First-principles data

[LDA] HfMoN2 (P-6m2), O substituting for N, 1 in 18 (remark: doubtful: it includes the strain energy of another functional's geometry): energy of substitution = -0.62 eV
[WC] trigonal Ge9Si2Sn (P3m1), Bi on the Sn site (BiSn), 1 in every 4 substituted (remark: doubtful: it includes the strain energy of another functional's geometry): energy of substitution = 0.84 eV